Computed values

[r²SCAN] Li3GaH (Pm-3m): shear modulus G = 28 GPa, Young's modulus = 65 GPa